Calculated properties

formula & space group & case & theory & volume per atom [Å³/atom] \\
\hline
monoclinic Au2 S4 Si1 Zn1 & Pc & - & DFT-r2SCAN & 22.2 \\
tetragonal yttrium oxytelluride (Y$_2$O$_2$Te) & I4/mmm & +1% biaxial strain in the (110) plane & rSCAN & 19.3 \\